Simulation summary

When Sb on the S site (site 2 of 3) in Ta<sub>3</sub>MoS<sub>6</sub>Se<sub>2</sub> (#44) (1 in 12) is calculated with r2SCAN+D3(BJ), the unit cell dimension a is 3.317 Å, the b-axis length is 24.91 Å, the c is 5.745 Å, the average distance from the dopant site to its 3 nearest neighbors is 2.867 Å and the per-atom volume change ΔV/V<sub>0</sub> is 1.158 %.